Computed values

Compound; Case; Method; Remark; Result
hydroxylated anatase TiO2 (001) facet with 4.7 singly coordinated OH groups per nm²; "surface Ti atom (bonded to 5 O, and to N of the adsorbate; 1.5 Å below the adsorbate-free surface's top heavy atom) beside intact adsorbed pyridine, θ = 0.78 nm⁻²"; PBEsol ΔSCF on r2SCAN+rVV10 geometries; "the real surface's full reconstruction is left out; its calibration, in a metal, may not carry over; less sure for a transition metal in a compound"; Ti 2p3/2 binding energy (referenced to the vacuum level of the adsorbate-free surface, calibrated to one measured line) 462.98 eV
clean Ti(0001); "surface Ti atom (bonded to H and 9 Ti, and to N of the adsorbate; 0.1 Å above the adsorbate-free surface's top heavy atom) beside the adsorbed product of the step NH3 → NH2* + H* (NH3 dissociates at a bond to H), θ = 0.84 nm⁻²"; r2SCAN ΔSCF on r2SCAN+rVV10 geometries; "its lab check passed, but had no case like this; the product may have lower forms"; "Ti 2p3/2 BE (vs. E_F, one-point calibration to experiment) 453.85 eV; Ti 2p3/2 core-level shift with respect to the substrate line 0.12 eV; initial-state Ti 2p3/2 chemical shift referenced to the substrate signal 0.27 eV; final-state contribution to the Ti 2p3/2 core-level shift relative to the substrate peak -0.15 eV"
orthorhombic Hf0.5Zr0.5O2 sandwiched between two TiN(111) electrodes; "Ti atom (bonded to 4 N at 2.07 to 2.15 Å and 1 O at 2.14 Å; bonded to the added N; in the electrode's outer plane that the polarization points towards) at interstitial N (1.4 Å outside the electrode's outer plane that the polarization points towards) in a stack"; r2SCAN ΔSCF; "atoms' shifts narrowly missed their lab check; one small model of the interface; the stack's own moments are left out"; "Fermi-level-referenced Ti 2p3/2 binding energy (calibrated with one measured line) 454.79 eV; ΔBE of Ti 2p (reference: mean line inside the electrode, defect absent) -0.32 eV"
amorphous HfO2 between TiN(001) electrodes; "Ti atom (bonded to 5 N at 2.01 to 2.16 Å; 2.2 Å from the defect's centre; in the electrode's outer plane) at an O vacancy (2.2 Å into the amorphous HfO2 from the electrode's outer plane) in a stack"; r2SCAN ΔSCF; "atoms' shifts narrowly missed their lab check; one small model of the interface; the stack has a lower, rebuilt form; includes a wider rearrangement of the stack; atoms move off their sites"; "Fermi-level-referenced Ti 2p3/2 binding energy (calibrated with one measured line) 455.06 eV; ΔBE of Ti 2p (reference: mean line inside the electrode, defect absent) -0.12 eV"
bare, unpassivated (-111) surface of the monoclinic polymorph of HfO2; "Ti atom (in C9H21O3Ti; bonded to 3 O, and to 2 O of the surface) of the adsorbed product of the step Ti(OiPr)4 → Ti(OiPr)3* + OiPr*, θ = 0.76 nm⁻²"; r2SCAN ΔSCF on r2SCAN+rVV10 geometries; "its lab check passed, but had no case like this; its calibration, in a metal, may not carry over; the product may have lower forms; less sure, as electrons probably drifted into a level that the hole pulls down; less sure for a transition metal in a compound"; Ti 2p3/2 binding energy (referenced to the vacuum level of the adsorbate-free surface, calibrated to one measured line) 462.83 eV
clean TiN(100); "surface Ti atom (bonded to 5 N, and to N of the adsorbate; 0.4 Å above the adsorbate-free surface's top heavy atom) beside intact adsorbed NH, θ = 0.86 nm⁻²"; RPBE ΔSCF on r2SCAN+rVV10 geometries; "its lab check passed, but had no case like this; its calibration, in a metal, may not carry over; a bond of the surface opens"; Ti 2p3/2 BE (vs. E_F, one-point calibration to experiment) 455.03 eV
adsorbate-free In2O3(111) in the bixbyite structure; "Ti atom (in Cl3Ti; bonded to 3 Cl, and to 3 O of the surface) of reacted TiCl4 (split into Cl3Ti (on In and O) and Cl (on In)), θ = 0.56 nm⁻²"; r2SCAN ΔSCF on r2SCAN+rVV10 geometries; "its lab check passed, but had no case like this; its calibration, in a metal, may not carry over; other products may be lower; less sure, as electrons probably drifted into a level that the hole pulls down; less sure for a transition metal in a compound"; Ti 2p3/2 binding energy (referenced to the vacuum level of the adsorbate-free surface, calibrated to one measured line) 463.01 eV
Ir(111), with a quarter layer of O in fcc hollows (2×2); Ti atom (bonded to 4 Br, and to O and Ir of the surface) of intact adsorbed TiBr4, coverage 0.98 per nm²; PBEsol ΔSCF on r2SCAN+rVV10 geometries; "its lab check passed, but had no case like this; its calibration, in a metal, may not carry over; at best metastable, as a reacted form is lower; a bond of the surface opens; less sure for a transition metal in a compound"; Ti 2p3/2 BE (vs. E_F, one-point calibration to experiment) 455.23 eV